DFT results

compound & space group & functional & remark & ΔE$_{mix}$ vs. Pnma BaF$_2$ and Pnma BaCl$_2$ [meV per atom] \\
\hline
Ba$_2$Cl$_3$F & Pmc2$_1$ & RPBE+D3 & doubtful: it includes the strain energy of another functional's geometry & 11.17 \\